DFT results

Te-I | r2SCAN+rVV10, quasi-harmonic to first order | (∂P/∂T)_V at 300 K (r2SCAN): 1.19 MPa/K | average Grüneisen parameter at 300 K from dispersion-corrected r2SCAN: 1.01 | r2SCAN-calculated average linear thermal expansivity at T = 300 K: 19.8 ppm/K; vs observed: Grüneisen parameter = 0.92 (298 K), linear thermal expansion coefficient = 17 10⁻⁶/K (273 to 373 K)
lanthanum aluminum oxide (La3AlO) in Pm-3m, #221 | r2SCAN+rVV10, quasi-harmonic to first order | (∂P/∂T)_V at 300 K (r2SCAN): 2.02 MPa/K | average Grüneisen parameter at 300 K from dispersion-corrected r2SCAN: 1.30 | average linear thermal expansion coefficient at 300 K (dispersion-corrected r2SCAN): 9.47 ppm/K